First-principles data

free-standing ZrO2 slab (parent phase: polar orthorhombic Pca21, orientation: (001), cation layers: 6), polar c axis, 1 HCl adsorbed on each surface per 27 Å² cell, surfaces labeled by the as-cut polarization; r²SCAN+rVV10 (remark: not checked against measurements; the film left that phase as it relaxed, and what it became depends on the search; rough, as the bare film leaves this phase); energy of adsorption on the initially bare film, per HCl (negative when energetically favoured): -2.137 eV